Simulation summary

According to Boltzmann equation in PET-OMat, on a structure that the potential relaxed and DFT didn't, the thallium mercury oxide TlHgO in C2/m (temperature: 300) has a κC/(κP + κC) at room temperature (phonon BTE, ML potential) of 8.00 %, a relative contribution of four-phonon processes to the scattering of heat-carrying modes at room temperature, from the Boltzmann transport equation with a machine-learned potential of 22.0 %, a κ-weighted median phonon MFP (MLIP, BTE, 300 K) of 7.9 nm, a κ_lat (a axis, 300 K, MLIP-BTE) of 1.69 W m⁻¹ K⁻¹, a bb component of the lattice thermal conductivity tensor at room temperature (BTE with MLIP force constants) of 0.88 W m⁻¹ K⁻¹ and a κL along c at room temperature (MLIP-BTE) of 0.92 W m⁻¹ K⁻¹.